At the PBEsol ΔSCF on r2SCAN+rVV10 geometries level, a surface Ta atom (bonded to 10 Ta, and to O of the adsorbate; 0.1 Å above the adsorbate-free surface's top heavy atom; one of 2 alike) beside intact adsorbed EtOH on bare Ta(110) (coverage 0.81 per nm²) (remark: at best metastable, as a reacted form is lower) shows a Ta 4f7/2 BE (vs. EF, one-point calibration to experiment) of 22.07 eV and a Ta 4f7/2 core-level shift with respect to the substrate line of 0.51 eV.